W_Al substitution at the Σ3 (112)[1$\bar{1}$0] STGB in CsCl-type RuAl, 4.59 solutes per nm² of boundary | r2SCAN + Landauer transport (remark: this method missed its lab check on pure metals' clean boundaries; may not be converged) | specific resistance added to the clean boundary's: 0.534 fΩ m² | specific resistance: 1.19 fΩ m² | mean electron reflection probability: 61.9 % | Landauer conductance per area: 0.5205 ×10¹⁵ S/m²
nickel in place of aluminum at an asymmetric 52.2° Σ75 (3 $\bar{4}$ 0)/(2 $\bar{1}$1 10) grain boundary in NiAl with the CsCl structure, most stable configuration found, antisite areal density 3.25 nm⁻² | r2SCAN + Landauer transport (remark: this method missed its lab check on pure metals' clean boundaries; includes any change in the boundary's own structure; may depend on the cell's size; may not be converged) | specific resistance added to the clean boundary's: 0.030 fΩ m²
O at the Σ7 (321)[-111] symmetric tilt grain boundary in bcc W, interstitial, 2.66 solute atoms per nm² | LAK + Landauer transport (remark: the same calculation in r2SCAN missed its lab check on pure metals' clean boundaries; may not be converged) | specific resistance added to the clean boundary's: 0.6 fΩ m² | specific resistance: 1.97 fΩ m² | mean electron reflection probability: 58.8 % | Landauer conductance per area: 0.2985 ×10¹⁵ S/m²
O at the Σ5 (001) twist grain boundary in fcc Cu, interstitial, 1.56 solute atoms per nm² | PBEsol + Landauer transport (remark: the same calculation in r2SCAN missed its lab check on pure metals' clean boundaries; may not be converged) | specific resistance added to the clean boundary's: 0.124 fΩ m² | specific resistance: 0.285 fΩ m² | mean electron reflection probability: 24.0 % | Landauer conductance per area: 0.8432 ×10¹⁵ S/m²
N at the (20$\bar{2}$1)[1$\bar{2}$10] symmetric tilt grain boundary in hcp Ru, interstitial solute, N/A = 1.39 nm⁻² | PBEsol + Landauer transport (remark: the same calculation in r2SCAN missed its lab check on pure metals' clean boundaries; may not be converged) | specific resistance added to the clean boundary's: 0.020 fΩ m² | specific resistance: 0.492 fΩ m² | mean electron reflection probability: 42.3 % | Landauer conductance per area: 0.8611 ×10¹⁵ S/m²
H at the Σ3 (112)[1-10] symmetric tilt grain boundary (coherent twin) in bcc Mo, interstitial, 8.22 solute atoms per nm² | r2SCAN + Landauer transport (remark: this method missed its lab check on pure metals' clean boundaries; the functionals differ widely on the added resistance; may not be converged) | specific resistance added to the clean boundary's: 0.041 fΩ m² | specific resistance: 0.694 fΩ m² | mean electron reflection probability: 45.4 % | Landauer conductance per area: 0.6545 ×10¹⁵ S/m²
B at the Σ3(111)[1$\bar{1}$0] symmetric tilt CTB of fcc Rh, interstitial solute, N/A = 1.33 nm⁻² | PBEsol + Landauer transport (remark: the same calculation in r2SCAN missed its lab check on pure metals' clean boundaries; the solute hardly binds there; the solute's site lies off the boundary plane; may not be converged) | specific resistance added to the clean boundary's: 0.0254 fΩ m² | specific resistance: 0.103 fΩ m² | mean electron reflection probability: 18.5 % | Landauer conductance per area: 1.792 ×10¹⁵ S/m²
phosphorus-containing Σ = 3 (112)[1$\bar{1}$0] symmetrical tilt boundary in face-centred cubic Ir, interstitial solute, N/A = 2.76 nm⁻² | LAK + Landauer transport (remark: the same calculation in r2SCAN missed its lab check on pure metals' clean boundaries; may not be converged) | specific resistance added to the clean boundary's: -0.121 fΩ m² | specific resistance: 0.482 fΩ m² | mean electron reflection probability: 48.7 % | Landauer conductance per area: 1.009 ×10¹⁵ S/m²